Crystal & Space group & System & Functional & Remark & CBM effective mass [mₑ] & experiment \\
\hline
ZnBH$_{5}$ & C2/c & - & DFT (r2SCAN) & - & 0.51 & - \\
InSeF & C2/m & - & vdW-DF-cx & - & 0.22 & - \\
tin oxide SnO$_{2}$ & Fd$\bar{3}$m & - & DFT (PBEsol) & - & 0.32 & SnO2 (P42/mnm): electron mass 0.3 m_e (density-of-states) \\
La2FeAlO6 & C2/m & +1% biaxial strain in the (001) plane & DFT (PBEsol) & doubtful & 2.01 & - \\
LiAsO$_{2}$ & P2$_{1}$/m & - & r2SCAN+D3(BJ) & - & 0.83 & - \\
Co$_{2}$P$_{2}$O$_{7}$ & P2$_{1}$/c & - & DFT (r2SCAN) & doubtful & 8.73 & - \\
potassium gold copper telluride K$_{2}$AuCuTe$_{2}$ & C2/m & - & DFT (PBEsol) & - & 0.31 & - \\
γ-Ca$_{2}$SiO$_{4}$ & - & - & DFT (PBEsol) & - & 0.54 & - \\
AgCuSbO$_{3}$ & Pc & - & DFT (r2SCAN) & - & 1.95 & - \\
C$_{4}$H$_{4}$O$_{2}$ & P2$_{1}$ & - & r2SCAN+D3(BJ)-ATM & - & 1.85 & - \\
lithium cerium osmium oxide LiCe$_{2}$OsO$_{6}$ & P2$_{1}$/c & - & DFT (r2SCAN) & doubtful & 6.46 & - \\
Zn2Ga2N2SO & Pm & - & DFT (PBEsol) & doubtful: the gap is so narrow that the bands may be inverted & 0.12 & - \\